Simulation summary

formula & space group & system & functional & remark & result \\
\hline
Al$_{2}$Pt & No. 225 & I at a vacancy trap on the Pt sublattice, I at a site neighboring 8 Al & r²SCAN & - & net Bader charge of iodine -1.17 e; Bader atomic volume of iodine 35.9 Å^3 \\
OH/H-terminated Si(100)-(2×1) (one of each per dimer, all OH on the same side of the dimer row) & - & I atom (bonded to Ti; one of 4 alike) of intact adsorbed TiI4, adsorbed at a surface density of 0.85 × 10¹⁴ per cm² & r2SCAN on r2SCAN+rVV10 geometries & the surface is metastable, as it has a lower form; less sure, as electrons probably drifted into a level that the hole pulls down & Bader charge on core-ionised I, counting the hole's positive charge 0.12 e; adsorbate Bader electron gain in the core-hole state (overstates charge transfer) 0.21 \\